DFT results

Task: estimate the DFT-r2SCAN result for wurtzite-type Al₀.₆₇Sc₀.₃₃N substituted with beryllium on 12.5% of the cation sites and compensating nitrogen vacancies on 4.17% of the nitrogen sites (zero external stress, single Al₂₆Sc₁₆Be₆N₄₆ SQS cell, lowest-lying free (unconstrained) switching path found, 48-f.u. cell) (remark: not checked against measurements).
Answer: activation barrier for ferroelectric switching 43.0 meV per formula unit

Q: What does CCSD(T)//ωB97X-D3(BJ) give for the gas-phase electron–GeHI₃ collision process yielding the GeHI₂⁺ fragment ion, a neutral I atom and 2 free electrons (remark: not checked against measurements)?
A: The thermochemical threshold at 0 K is 10.05 eV.